Computed values

SiAsCl in Ima2, under 0.5 GPa pressure | HSE06@PBE | theoretical smallest direct gap 1.738 eV
In2GaP3 in P3m1 | PBEsol+D3(BJ) | theoretical smallest direct gap 0.674 eV
ordered Cd0.75Zn0.25Te in Cm, +3% biaxial strain parallel to (001), zero out-of-plane strain | r²SCAN | theoretical smallest direct gap 0.987 eV
K2Ag2SeTe in P4mm, +1.6% uniaxial strain along [001] | GGA-PBE | theoretical smallest direct gap 0.536 eV
3C-carborundum in F-43m | PBE0@PBE | theoretical smallest direct gap 6.393 eV [experiment: smallest direct gap 6.0 eV (3C, 298 K)]
Ag2TaNbO6 in R-3 | HSE06@PBE | theoretical smallest direct gap 3.516 eV
AuAgI2 in R3m | HSE06 | theoretical smallest direct gap 1.306 eV
Li8TiGeO8 in Amm2 | r²SCAN | theoretical smallest direct gap 5.057 eV